Calculated properties

monoclinic Br₆CsTiTl₂ [C2/m, #12] by r2SCAN+U+rVV10 → distance to the next valence band of its spin 0.98 eV